Task: estimate the HSE06-D3(BJ)//r²SCAN+rVV10 result for the reaction H* + H* → H2(g) (recombinative desorption) at neighbouring atoms of two dimers in one row (Si-H and Si-H) on otherwise clean Si(001)-(2×1) with the first atom dimerised to one C atom (in-plane supercell area 2.36 nm²) (remark: not checked against measurements).
Answer: ΔE to the non-interacting products (reaction energy) 1.61 eV, pre-desorption reaction energy (to adsorbed products) 1.65 eV and desorption energy E_des (gaseous product) -0.04 eV

Task: estimate the LAK on r²SCAN geometries result for an O atom (bonded to 2 Ga and 2 Zn; to 2 Ga and 1 Zn without the defect; 3.63 Å from the defect) at interstitial H (charge -1; as a hydroxyl; nearest metals Zn at 2.3 Å, In at 2.4 Å, Zn at 2.4 Å, Zn at 2.5 Å and Zn at 2.8 Å) in InGaZnO4 in the amorphous state (remark: such values missed their lab check; a learned potential made the glass; it may ionize in a larger cell; metals trap two of the electrons, and in HSE06 such forms are almost never as stable as charge +1; includes a lasting rearrangement of the glass).
Answer: ¹⁷O quadrupole coupling C_Q (eQV_zz/h) 4.82 MHz

Task: estimate the DFT (PBEsol) result for the open [11-2] step on the (111) surface of NiSi2 (C1 (fluorite) structure, non-reconstructed stepped (021) surface, whole Si-Ni-Si sandwich outermost, one-layer steps between 3.8 Å terraces, energetically most favourable edge in PBEsol halfway between the chemical potential limits, edge coordination down to 6 at Si, surplus of 1 Si per step period over crystal and terraces).
Answer: decrease in step formation energy per step period upon structural relaxation 300 meV, excess broken bonds over the flat terrace per repeat unit of the step edge (bond length ≤ 2.80 Å) 4, period along the step edge 6.60 angstrom and height of the surface step 3.11 angstrom

Task: estimate the rev-vdW-DF2 result for Al(CH3)2Cl adsorbed on Al/Ni-terminated NiAl(110) precovered with 12.8 Al per nm² (0.94 nm² cell).
Answer: shortest Al_ads–Al_surf distance 2.79 angstrom, minimum bond length from adsorbed-species chlorine to surface aluminum 2.28 angstrom, d_Al–C of the adsorbed species 1.97 angstrom and d_Al–Cl of the adsorbed species 2.44 angstrom